First-principles data

| Formula | Space group | Case | Method | Remark | Result |
|---|---|---|---|---|---|
| orthorhombic Hg2Li2RbCsSe4 | Cmm2 | - | PET-MAD-S 1.6 (machine-learned potential) | - | frequency of the lowest Γ-point optical mode (negative values denote imaginary frequencies) 34.89 1/cm |
| tetragonal ordered PbSe0.25Te0.75 | P4/mmm | - | r2SCAN | - | frequency of the lowest Γ-point optical mode (negative values denote imaginary frequencies) -53.38 1/cm |
| BNbO4 | I41/amd | - | r2SCAN | - | frequency of the lowest Γ-point optical mode (negative values denote imaginary frequencies) 150.0 1/cm; isotropic average of the lattice thermal conductivity tensor at 300 K 39.46 W m-1 K-1; lattice contribution to the thermal conductivity normal to the c axis at 300 K 35.33 W m-1 K-1; c-axis lattice thermal conductivity at 300 K 47.72 W m-1 K-1; lattice thermal conductivity (κxx + κyy + κzz)/3 at 300 K with one isotope per element 39.64 W m-1 K-1 |
| tetragonal CdInIr2 | P4/mmm | - | PBEsol | - | frequency of the lowest Γ-point optical mode (negative values denote imaginary frequencies) 105.3 1/cm |
| monoclinic RbCsH2S2 | Pm | (100) plane strained biaxially by +1.5% | PET-OMat-S (machine-learned potential) | - | frequency of the lowest Γ-point optical mode (negative values denote imaginary frequencies) 35.26 1/cm |
| trigonal Al6P2AsSb3 | P3m1 | (11-20) plane strained biaxially by +1.5% | PET-OMAD-S (machine-learned potential) | - | frequency of the lowest Γ-point optical mode (negative values denote imaginary frequencies) 35.52 1/cm |
| Cs2AuI | R-3m | - | vdW-DF2 | - | frequency of the lowest Γ-point optical mode (negative values denote imaginary frequencies) 41.79 1/cm |
| triclinic Ti2Sr2Ba2Te7Se | P1 | pressure: 4 GPa | r2SCAN | doubtful: it relaxed to a cell whose proportions differ from the given one's by over 8% | frequency of the lowest Γ-point optical mode (negative values denote imaginary frequencies) 32.23 1/cm |